| compound | symmetry | system | method | remark | result |
|---|---|---|---|---|---|
| MgAl2ZrO6 | P4/mmm | - | DFT-PBEsol | doubtful | directionally averaged hole effective mass (harmonic mean) 0.870 m0 |
| AgNiSn | I4/mmm | - | DFT-PBEsol | without LO-TO splitting | maximum zone-center phonon frequency (no LO-TO splitting) 215 cm⁻¹ |
| Nb2 O9 Pb3 Sn1 | Pm, monoclinic | - | DFT-PBEsol | - | theoretical direct band gap 2.011 eV |
| Sr2PbTiO6 | P4mm | +4.5% shear strain between [110] and [001] | DFT-HSE06 | - | theoretical direct band gap 2.518 eV |